{"formula": "Cs2CrHg2Br4", "sg": "I4/mmm", "case": "Cd incorporated on the Hg sublattice (Cd(Hg)), 1 in every 8 substituted", "xc": "TASK", "net spin moment of the cell [μB]": 16, "largest spin moment on one atom [μB]": 3.923}
{"formula": "ilmenite-type MgGeO3", "sg": "R-3", "case": "Nb substituting for Ge, 1 in 8", "xc": "PBEsol+SOC", "net spin moment of the cell [μB]": 0.984, "largest spin moment on one atom [μB]": 0.638, "largest orbital moment on one atom, in size [μB]": 0.006}
{"formula": "MgBe2Te3", "sg": "Cc", "case": "Au substituting for Be (site 1 of 2), 1 in 12", "xc": "PBEsol+D3(BJ)", "remark": "doubtful: the moment doesn't fit the electron count, so bands are partly filled on this k-mesh", "net spin moment of the cell [μB]": 0.780, "largest spin moment on one atom [μB]": 0.115}
{"formula": "Rb2KVOF5", "sg": "I4mm", "case": "Ba incorporated on the Rb sublattice (Ba(Rb)), 1 in every 6 substituted", "xc": "PBEsol+SOC", "net spin moment of the cell [μB]": 3.999, "largest spin moment on one atom [μB]": 1.373, "largest orbital moment on one atom, in size [μB]": 0.091}
{"formula": "Mg2GaBiO6", "sg": "R3", "case": "neutral Bi-site vacancy (V(Bi)), 40-atom host supercell", "xc": "rMS-RPBEl", "net spin moment of the cell [μB]": 5.001, "largest spin moment on one atom [μB]": 0.637}
{"formula": "ZnGaAlS4", "sg": "I-4", "case": "Bi incorporated on the Zn sublattice (Bi(Zn)), 1 in every 5 substituted", "xc": "r2SCAN", "net spin moment of the cell [μB]": 0.996, "largest spin moment on one atom [μB]": 0.317}
{"formula": "Na2BSO4F3", "sg": "P-1", "case": "N substituting for O (site 2 of 4), 6.25% N", "xc": "r2SCAN+D3(BJ)", "net spin moment of the cell [μB]": 1, "largest spin moment on one atom [μB]": 0.522}
{"formula": "SrNi2TeO6", "sg": "R3", "case": "neutral Te vacancy, 40-atom cell", "xc": "r2SCAN+rVV10", "remark": "doubtful: a label or description may not fit the structure that was computed", "net spin moment of the cell [μB]": 2, "largest spin moment on one atom [μB]": 1.685}
{"formula": "Cs2RbOCl", "sg": "Cmcm", "case": "F incorporated on the O sublattice (F(O)), 1 in every 6 substituted", "xc": "HSE06", "remark": "doubtful", "net spin moment of the cell [μB]": 1}
{"formula": "Cs2Sr2PAs", "sg": "P4mm", "case": "neutral Cs vacancy (next to 1 P), 24-atom cell", "xc": "PBEsol", "remark": "doubtful: the moment doesn't fit the electron count, so bands are partly filled on this k-mesh", "net spin moment of the cell [μB]": 0.731, "largest spin moment on one atom [μB]": 0.082}
{"formula": "TaMnIrRh", "sg": "I-4m2", "case": "neutral Mn-site vacancy (V(Mn)), 32-atom host supercell", "xc": "r2SCAN", "remark": "doubtful", "net spin moment of the cell [μB]": 3.634}
{"formula": "Rb3RhF6", "sg": "P-1", "case": "neutral Rb vacancy (6-fold site), 30-atom cell", "xc": "LDA", "net spin moment of the cell [μB]": 1, "largest spin moment on one atom [μB]": 0.262}
{"formula": "KCu3Se2", "sg": "C2/m", "case": "Ni incorporated on the Cu sublattice (Ni(Cu)) (9-fold site), 1 in every 18 substituted", "xc": "PBEsol", "remark": "doubtful: the moment doesn't fit the electron count, so bands are partly filled on this k-mesh", "net spin moment of the cell [μB]": 0.676, "largest spin moment on one atom [μB]": 0.301}
{"formula": "Cs3CdBr5", "sg": "I4/mcm", "case": "Ga incorporated on the Cd sublattice (Ga(Cd)), 1 in every 4 substituted", "xc": "rSCAN", "net spin moment of the cell [μB]": 1, "largest spin moment on one atom [μB]": 0.331}
{"formula": "VB2F8", "sg": "C2/m", "case": "neutral B self-interstitial (B(i)), 33-atom host supercell", "xc": "HLE16", "net spin moment of the cell [μB]": 10, "largest spin moment on one atom [μB]": 3.109}
{"formula": "beta-gallium(III) oxide", "case": "Fe incorporated on the Ga sublattice (Fe(Ga)) (6-fold site), 1 in every 16 substituted", "xc": "r2SCAN+rVV10", "net spin moment of the cell [μB]": 5, "largest spin moment on one atom [μB]": 4.047}
{"formula": "zircon gadolinium vanadate", "case": "Zr incorporated on the Gd sublattice (Zr(Gd)), 1 in every 6 substituted", "xc": "vdW-DF2", "remark": "doubtful", "net spin moment of the cell [μB]": 34.81, "largest spin moment on one atom [μB]": 6.752}
{"formula": "epsilon-indium monoselenide", "case": "Na incorporated on the Se sublattice (Na(Se)) (site 2 of 2), 1 in every 16 substituted", "xc": "r2SCAN+D3(BJ)", "remark": "doubtful: the moment doesn't fit the electron count, so bands are partly filled on this k-mesh", "net spin moment of the cell [μB]": 0.842, "largest spin moment on one atom [μB]": 0.069}
{"formula": "In6PAs2Sb3", "sg": "Cm", "case": "neutral As interstitial, 24-atom cell", "xc": "r2SCAN", "net spin moment of the cell [μB]": 1, "largest spin moment on one atom [μB]": 0.287}
{"formula": "Ag3SbF12", "sg": "P-1", "case": "neutral F self-interstitial (F(i)), 32-atom host supercell", "xc": "r2SCAN", "remark": "doubtful", "net spin moment of the cell [μB]": 1, "largest spin moment on one atom [μB]": 0.588}
{"formula": "Ca2LaAgF8", "sg": "I4/mmm", "case": "neutral Ca vacancy, 24-atom cell", "xc": "r2SCAN", "net spin moment of the cell [μB]": 2, "largest spin moment on one atom [μB]": 0.608}
{"formula": "Bi2O6Sr", "sg": "P-31m", "case": "aluminum-on-bismuth substitution, 1 in 6", "xc": "r2SCAN", "net spin moment of the cell [μB]": 2, "largest spin moment on one atom [μB]": 0.292}
{"formula": "CdHgTe2", "sg": "P3m1", "case": "Au incorporated on the Hg sublattice (Au(Hg)) (site 2 of 2), 1 in every 8 substituted", "xc": "r2SCAN+D3(BJ)", "remark": "doubtful", "net spin moment of the cell [μB]": 0.045, "largest spin moment on one atom [μB]": 0.006}
{"formula": "Mg2Cd3ZnS6", "sg": "P3m1", "case": "In substituting for Cd (site 1 of 3), 1 in 12", "xc": "PBEsol+U", "remark": "doubtful: the moment doesn't fit the electron count, so bands are partly filled on this k-mesh", "net spin moment of the cell [μB]": 0.618, "largest spin moment on one atom [μB]": 0.139}
{"formula": "GdSnO", "sg": "P4/nmm", "case": "neutral Gd vacancy, 24-atom cell", "xc": "HISS", "net spin moment of the cell [μB]": 49.07, "largest spin moment on one atom [μB]": 6.909}
{"formula": "K2ScInO4", "sg": "P2/m", "case": "N incorporated on the O sublattice (N(O)) (next to 2 In and 1 Sc), 1 in every 16 substituted", "xc": "r2SCAN+rVV10", "net spin moment of the cell [μB]": 1, "largest spin moment on one atom [μB]": 0.726}
{"formula": "Y2VO5", "sg": "C2/c", "case": "Fe incorporated on the vanadium sublattice (Fe(V)), 1 in every 4 substituted", "xc": "PBEsol", "net spin moment of the cell [μB]": 6.926, "largest spin moment on one atom [μB]": 3.560}
{"formula": "HfZr2TiS8", "sg": "P3m1", "case": "V substituting for Ti, 1 in 4", "xc": "LDA", "net spin moment of the cell [μB]": 1, "largest spin moment on one atom [μB]": 0.998}
{"formula": "CsYMnBr6", "sg": "P312", "case": "Ba incorporated on the Cs sublattice (Ba(Cs)), 1 in every 6 substituted", "xc": "EV93", "net spin moment of the cell [μB]": 28.98, "largest spin moment on one atom [μB]": 4.359}
{"formula": "Rb2FeSe2O6", "sg": "R-3m", "case": "Ag incorporated on the Fe sublattice (Ag(Fe)), 1 in every 4 substituted", "xc": "BEEF-vdW", "net spin moment of the cell [μB]": 13, "largest spin moment on one atom [μB]": 3.780}
{"formula": "AgTlGeF6", "sg": "P312", "case": "O incorporated on the F sublattice (O(F)), 16.7% O doping", "xc": "rMGGAC", "net spin moment of the cell [μB]": 1, "largest spin moment on one atom [μB]": 0.476}
{"formula": "wurtzite indium(III) nitride", "sg": "P63mc", "case": "neutral In-site vacancy (V(In)), 36-atom host supercell", "xc": "LDA", "net spin moment of the cell [μB]": 2.995, "largest spin moment on one atom [μB]": 0.728}